Computed values

According to DFT-LDA, Co1 Fe1 Ni2 (P-3m1) has an average DOS within approximately ±0.2 eV of the Fermi level of 1.085 states/eV per atom, a Fermi velocity averaged over the Fermi surface of 2.860 10⁵ m/s, a spin polarization P close to the Fermi level of -58.15 % and a largest single-site spin moment (m_max) of 2.322 Bohr magnetons.
At the r2SCAN meta-GGA level, CdTe (Pnma) shows a ΔEf of -0.48 eV/atom. When CdTe (F-43m) is measured, the formation enthalpy is -24 kcal/mol (300 K).
At the DFT (PBEsol) level, Ge1 Sc1 (001) (Pnma) (8.1 Å film) shows a calculated energy band gap of 0.00 eV.
According to DFT (PBEsol), a film with its surfaces parallel to the (100) planes of As2 Hf1 Ni1 (about 10 Å thick (on the ordered crystal's own axes)) has an average DOS within approximately ±0.2 eV of the Fermi level of 0.706 states/eV per atom.
According to HSE06 hybrid DFT, F3 Sn1 (001) (Fm-3m) (13.0 Å film) has a surface energy per unit area of 0.13 J/m2.
According to PET-OMat-S+D3(BJ) (machine-learned potential), CaCuAuSiSe4 (C2) has a mean atomic volume of 22.2 Å³/atom.
At the DFT (PBEsol) level, Mo1 W6 (101) (I4/mmm) (9.4 Å film) shows a work function of 4.14 eV.
According to WC, the (110) surface of Cu2SiSeTe2 (Cmc21) (12.1 Å film) (remark: doubtful: it includes the strain energy of another functional's geometry) has a surface energy per unit area of 0.30 J/m2.
At the r2SCAN meta-GGA level, CoPt3Ni4 (C2) shows an average DOS within approximately ±0.4 eV of the Fermi level of 0.953 states/eV per atom, a spin polarization P close to the Fermi level of -69.94 % and a largest single-site spin moment (m_max) of 2.198 Bohr magnetons.
According to DFT (PBEsol), Al1 In2 Sr2 (C2/m) has an average DOS within approximately ±0.4 eV of the Fermi level of 0.508 states/eV per atom.
At the r2SCAN+rVV10 level, a Ga-for-Pd substitution in Pd1 Se3 Sn1 (C2/m) (1 in 6) shows a unit-cell parameter a of 15.06 Å, a b-axis lattice constant of 3.751 Å, a lattice constant c of 9.660 Å, an avg. dopant–NN distance (4 neighbors) of 2.682 Å and a lattice volume change on a per-atom basis of -0.709 %.
At the HSE06 hybrid DFT level, the (100) surface of ReCr2O6 (P42/mnm) (9.0 Å film) shows an electron affinity (EA) of 5.96 eV.
At the PET-OMat-S (machine-learned potential) level, a Pb-for-In substitution in Au2 In1 Mg3 (Pmc2_1) (1 in 4) shows a substitution energy E_sub of 0.33 eV.
At the DFT (PBEsol) level, Au1 Pt1 (100) (P4/nmm) (11.2 Å film) shows a work function of 5.22 eV.
At the GW (G₀W₀@r2SCAN) level, a neutral S vacancy (site 1 of 4) in Cd5ZnS6 (R3) (24-atom cell) shows a calculated width of the largest electronic gap close to EF of 2.617 eV and a calculated energy gap between occupied and unoccupied states of 2.617 eV.
At the DFT (PBEsol) level, a neutral vacant Sc site in Ca1 Cu2 Ge2 Sc1 (P-3m1) (24-atom cell, from the pure elements) shows a formation energy of 2.92 eV.
At the rVV10 level, Ga8 S1 Se4 Te3 (P1) shows a calculated energy gap between occupied and unoccupied states of 0.170 eV.
At the r2SCAN+rVV10 level, neutral Sb on the Bi site (site 1 of 3) in Bi3 Sb1 Se3 Te3 (Cm) (30-atom cell, from the pure elements) shows a formation energy of 0.34 eV.
According to DFT (PBEsol), Te3SeO8 (C2) (remark: doubtful) has an average nearest-neighbor distance of 1.853 Å.
According to optB86b-vdW, a film with its surfaces parallel to the (001) planes of Hf4 Mg1 N5 (about 9 Å thick ({100} on the underlying cubic axes)) has an average DOS within approximately ±0.2 eV of the Fermi level of 0.202 states/eV per atom.
According to r2SCAN meta-GGA, Zr3TiFe4H4 (Fmm2) (remark: doubtful) has a calculated energy band gap of 0.00 eV.
At the vdW-DF-C09 level, a S-for-Se substitution (site 1 of 3) in Mo4 Se3 Te5 (Pm) (1 in 6) (remark: doubtful: it includes the strain energy of another functional's geometry) shows a substitution energy E_sub of -0.61 eV.
At the TASK level, a sheet of GaAl2Te3 (C2/m) (2 layers) shows a VBM depth below vacuum of 5.13 eV.
At the r2SCAN meta-GGA level, a Br-for-O substitution (site 5 of 5) in β-V2O5 (1 in 20) shows a total spin magnetic moment of the cell of 1 Bohr magnetons.